Calculated properties

- a-InGaZnO4 cooled at a rate of 3 × 10¹² K/s, 16 O atoms (those within 4 Å of the defect) at an O vacancy holding one H (charge -1; as H on metal; the missing O was bonded to 3 In; nearest metals In at 1.6 Å, In at 2.1 Å, In at 2.2 Å, Ga at 2.9 Å and Ga at 3.5 Å): r2SCAN (remark: not checked against measurements; a learned potential made the glass; metals trap two of the electrons, and in HSE06 such forms are almost never as stable as charge +1; without the cell's charged background, about 0.2 eV higher per unit of positive charge) mean initial-state O 1s binding-energy shift (relative to the same atoms without the defect) 0.00 eV